gas-phase silylation Ir(EtCp)(cod) + SiH4 → Ir(SiH3)(cod) + EtCpH, EtCpH: 1-ethylcyclopentadiene, cod: 1,5-cyclooctadiene | PW6B95-D3(BJ)//ωB97X-D3(BJ) (remark: not checked against measurements) | enthalpy of reaction at 298 K 201.3 kJ mol⁻¹
gas-phase reaction Sc(Me-amd)Cp2 → ScCp2 + Me-amd, Me-amd: N,N'-dimethylacetamidinate | ωB97M(2)//PBE0-D3(BJ) (remark: not checked against measurements) | reaction enthalpy at 298 K 456.8 kJ mol⁻¹
gas-phase reaction SiH2Me2 → SiMe2 + H2 | PBE0-D3(BJ) | reaction enthalpy at 298 K 242.7 kJ mol⁻¹ | reaction entropy ΔS_r (298 K, 1 bar) 135 J/(mol K)
gas-phase reaction YH3 + NH3 → YH2(NH2) + H2 | r²SCAN-D4//PBE0-D3(BJ) (remark: not checked against measurements) | reaction enthalpy at 298 K -119.0 kJ mol⁻¹
gas-phase reaction Rh(acnac)3 + H2 → RhH(acnac)2 + Hacnac, acnac: 4-methylamino-3-penten-2-onato | r²SCAN-D4//PBE0-D3(BJ) (remark: not checked against measurements) | reaction enthalpy at 298 K 74.3 kJ mol⁻¹
gas-phase reaction B(NEtMe)3 → B(NHMe)(NEtMe)2 + C2H4 | PBE0-D3(BJ) (remark: not checked against measurements) | reaction enthalpy at 298 K 88.4 kJ mol⁻¹ | reaction entropy ΔS_r (298 K, 1 bar) 182 J/(mol K)
the gas-phase reaction TiCl3(NHiPr) → TiHCl3 + HN=CMe2 | ωB97M(2)//PBE0-D3(BJ) (remark: not checked against measurements) | reaction enthalpy at 298 K 221.2 kJ mol⁻¹
insertion MoOCl4(g) + SiCl2(g) → MoO(SiCl3)Cl3(g) | PW6B95-D3(BJ)//ωB97X-D3(BJ) (remark: the same calculation in ωB97M-V missed its lab check on transition metals' reaction enthalpies) | enthalpy of reaction at 298 K -194.0 kJ mol⁻¹
the gas-phase reaction In(NMe2)3 + H2O → In(NMe2)2(OH) + HNMe2 | ωB97M-V//PBE0-D3(BJ) (remark: not checked against measurements) | reaction enthalpy at 298 K -27.4 kJ mol⁻¹ | Gibbs free energy of reaction at 298 K and 1 bar -39 kJ mol⁻¹ | Gibbs free energy of reaction at 500 K and 1 bar -48 kJ mol⁻¹ | Gibbs free energy of reaction at 700 K and 1 bar -57 kJ mol⁻¹
the gas-phase reaction SnCl3(OiPr) → SnHCl3 + Me2CO | PBE0-D3(BJ) (remark: not checked against measurements) | reaction enthalpy at 298 K 71.2 kJ mol⁻¹ | reaction entropy ΔS_r (298 K, 1 bar) 173 J/(mol K)
the gas-phase protolysis ScCl3 + H2O2 → Sc(OOH)Cl2 + HCl | PBE0-D3(BJ)//ωB97X-D3(BJ) (remark: the same calculation in ωB97M-V missed its lab check on transition metals' reaction enthalpies) | enthalpy of reaction at 298 K -11.6 kJ mol⁻¹
protolytic elimination of CH4 from SiCl(CH3)3 + N2H4 to form SiCl(CH3)2(NHNH2) in the gas phase | PW6B95-D3(BJ)//ωB97X-D3(BJ) | enthalpy of reaction at 298 K -66.7 kJ mol⁻¹
gas-phase reaction Al(iPr-amd)(C2H5)2 → Al(CH3CH(CH3)NC(CH3)NCHCH3)(C2H5)2 + CH3, iPr-amd: N,N'-diisopropylacetamidinate | ωB97M-V//PBE0-D3(BJ) (remark: not checked against measurements) | reaction enthalpy at 298 K 324.8 kJ mol⁻¹
the gas-phase reaction Mo(EtCp)2H2 + NH3 → Mo(EtCp)2H(NH2) + H2 | CCSD(T)//PBE0-D3(BJ) (remark: not checked against measurements) | reaction enthalpy at 298 K 63.9 kJ mol⁻¹
gas-phase oxidative addition Ru(tmm)(CO)2 + SiH2Cl2 → Ru(SiH2Cl)(tmm)Cl(CO)2, tmm: trimethylenemethane | PW6B95-D3(BJ)//ωB97X-D3(BJ) (remark: the same calculation in ωB97M-V missed its lab check on transition metals' reaction enthalpies) | enthalpy of reaction at 298 K -25.1 kJ mol⁻¹
gas-phase reaction ZrCp2Cl2 + H2O → ZrCpCl2(OH) + CpH | PBE0-D3(BJ) (remark: not checked against measurements) | reaction enthalpy at 298 K 31.0 kJ mol⁻¹ | reaction entropy ΔS_r (298 K, 1 bar) 52 J/(mol K)